Calculated properties

- cubic diamond (carbon), N interstitial, neutral charge state with 1 unpaired electron: r²SCAN + T-matrix (remark: not checked against measurements; leaves out scattering by the defect's spin or reorientation) resonance frequency for phonon scattering 11 THz
- 4H-silicon carbide, C vacancy, 4H host, defect with net charge +2 on the hexagonal carbon lattice site: r²SCAN + T-matrix (remark: not checked against measurements; the defect's scattering is probably a little low; a weak resonance can come from the cell's size; a lower structure may have been missed; this charge state may not be the stable one) resonance frequency for phonon scattering 5.7 THz
- zinc-blende gallium arsenide (F-43m), N-on-As substitution, charge state q = 0: HSE06 (partly with r²SCAN force constants) + T-matrix (remark: not checked against measurements) resonance frequency for phonon scattering 3.7 THz